DFT results

Crystal & Space group & Theory & Bulk modulus [GPa] \\
\hline
scandium gallium aluminum oxide (ScGaAl$_{2}$O$_{6}$) & C2/c, No. 15 & r2SCAN & 182 \\